Al on In's site next to Mg on In's site in bixbyite In2O3 [Ia-3] (charge 0, spin 1/2, on the In site with 6 O at a mean 2.18 Å and the In site with 6 O at a mean 2.19 Å, about C1 symmetry, nucleus: In with 6 O at 2.12 to 2.26 Å, 2.26 Å from the atom with the most spin) was studied in r²SCAN on HSE06 geometries (remark: a lower, rearranged state exists; the isotropic part lacks core polarization), where its Fermi contact hyperfine parameter a of ¹¹⁵In equals -108 MHz and its ¹¹⁵In dipolar hyperfine coupling T (A∥ = A_iso + 2T) equals -2.79 MHz.
A lithium substitutional on zinc next to a tungsten substitutional on indium (LiZn–WIn) in IGZO (InGaZnO4) [P2/m] (Ga and Zn ordered in rows, charge 0, spin 1, on the In site with 6 O at a mean 2.19 Å, about C1 symmetry, nucleus: In with 6 O at 2.14 to 2.24 Å, 3.35 Å from the atom with the most spin) was studied in DD-PBE0 on HSE06 geometries (remark: sensitive to the k-mesh; the isotropic part lacks core polarization), where its Fermi contact hyperfine parameter a of ¹¹⁵In equals 231 MHz and its ¹¹⁵In dipolar hyperfine coupling T (A∥ = A_iso + 2T) equals 2.49 MHz.